Computed values

the reaction (Cp)* + O* → cyclo[CCHCHCHCH]* + OH* on Mo(111)
functional: harmonic transition-state theory on rev-vdW-DF2
remark: this method missed its lab check on barriers; the barrier may be far too high, as the path may not begin at the reactant's lowest pose
log10 of the forward rate constant in s⁻¹ (200 °C, per site at unit coverages): 0.0
log10 of the forward rate constant in s⁻¹ (300 °C, per site at unit coverages): 2.2
log10 of the forward rate constant in s⁻¹ (400 °C, per site at unit coverages): 3.8
log10 of the backward rate constant in s⁻¹ (300 °C, per site at unit coverages): 6.9

reaction RuO(dmbd)* → Ru(dmbd)* + O* on Ru(10-15), dmbd: 2,3-dimethylbutadiene
functional: harmonic transition-state theory on r2SCAN+rVV10//rev-vdW-DF2
remark: the same calculation in rev-vdW-DF2 missed its lab check on barriers; the barrier may be too low, as DFT didn't follow the whole path
log10 of the forward rate constant in s⁻¹ (200 °C): 8.0
log10 of the forward rate constant in s⁻¹ (300 °C): 8.9
log10 of the forward rate constant in s⁻¹ (400 °C): 9.6
log10 of the backward rate constant in s⁻¹ (300 °C, per site at unit coverages): 4.6